First-principles data

Within r2SCAN, trigonal Ca2Zn6Al (P-3m1, no. 164) (remark: metallic, and in good metals electrons carry most of the heat) is found to have a ratio of bulk to shear moduli (K/G) of 4.69, a vl of 4.01 km s⁻¹, a transverse sound velocity of 1.63 km s⁻¹, a mean sound velocity vm of 1.85 km s⁻¹, a Debye temperature TD of 208 K and an amorphous limit of the lattice thermal conductivity of 0.58 W m-1 K-1.
Within r2SCAN, tetragonal LaPdPtSi2 (P4/nmm, no. 129) (remark: metallic, and in good metals electrons carry most of the heat) is found to have a ratio of bulk to shear moduli (K/G) of 2.35, a vl of 4.99 km s⁻¹, a transverse sound velocity of 2.60 km s⁻¹, a mean sound velocity vm of 2.91 km s⁻¹, a Debye temperature TD of 328 K and an amorphous limit of the lattice thermal conductivity of 0.82 W m-1 K-1.
Within r2SCAN, HfMnC (P-62m) (remark: metallic, and in good metals electrons carry most of the heat) is found to have a ratio of bulk to shear moduli (K/G) of 1.52, a vl of 6.45 km s⁻¹, a transverse sound velocity of 3.82 km s⁻¹, a mean sound velocity vm of 4.23 km s⁻¹, a Debye temperature TD of 565 K and an amorphous limit of the lattice thermal conductivity of 1.6 W m-1 K-1.
Within r2SCAN, orthorhombic Y2AuGa (Amm2, no. 38) (remark: metallic, and in good metals electrons carry most of the heat) is found to have a ratio of bulk to shear moduli (K/G) of 2.06, a vl of 4.14 km s⁻¹, a transverse sound velocity of 2.25 km s⁻¹, a mean sound velocity vm of 2.51 km s⁻¹, a Debye temperature TD of 259 K and an amorphous limit of the lattice thermal conductivity of 0.58 W m-1 K-1.
Within r2SCAN, rhombohedral Ba3CaRhO6 (R-3c, no. 167) is found to have a ratio of bulk to shear moduli (K/G) of 2.02, a vl of 5.29 km s⁻¹, a transverse sound velocity of 2.89 km s⁻¹, a mean sound velocity vm of 3.22 km s⁻¹, a Debye temperature TD of 380 K and an amorphous limit of the lattice thermal conductivity of 0.97 W m-1 K-1.
Within r2SCAN, rhombohedral Ga3O3(PO4) (R3m, no. 160) is found to have a ratio of bulk to shear moduli (K/G) of 2.57, a vl of 7.40 km s⁻¹, a transverse sound velocity of 3.75 km s⁻¹, a mean sound velocity vm of 4.20 km s⁻¹, a Debye temperature TD of 562 K and an amorphous limit of the lattice thermal conductivity of 1.7 W m-1 K-1.
Within r2SCAN, orthorhombic Mn3Ru (Immm, no. 71) (remark: metallic, and in good metals electrons carry most of the heat) is found to have a ratio of bulk to shear moduli (K/G) of 2.15, a vl of 5.12 km s⁻¹, a transverse sound velocity of 2.74 km s⁻¹, a mean sound velocity vm of 3.06 km s⁻¹, a Debye temperature TD of 380 K and an amorphous limit of the lattice thermal conductivity of 1.0 W m-1 K-1.
MnB2O4 (P21/c) was studied in r²SCAN+U, where its ratio of bulk to shear moduli (K/G) equals 1.72, its vl equals 8.84 km s⁻¹, its transverse sound velocity equals 5.06 km s⁻¹, its mean sound velocity vm equals 5.62 km s⁻¹, its Debye temperature TD equals 825 K and its amorphous limit of the lattice thermal conductivity equals 2.6 W m-1 K-1.